DFT results

The band of the bend of SiH bonded to three Si (2 modes per cell) at the reacting site before the step SbH3(g) → SbH2* + H* (at two bonded surface atoms (bare Si and bare Si)) on Si(110) surface with all other sites capped by H (supercell cross-section 1.3 nm²) was studied in rev-vdW-DF2, where its harmonic wavenumber (intensity-weighted mean) equals 601 cm-1. A defect pair of P on the Si site and a H interstitial defect in low quartz (SiO₂) (charge 0, C1 symmetry, local vibrational mode: the 4th highest of 6, in a phonon gap) was studied in r2SCAN (remark: its lab check passed, but had no case like this), where its harmonic wavenumber equals 1018 cm-1.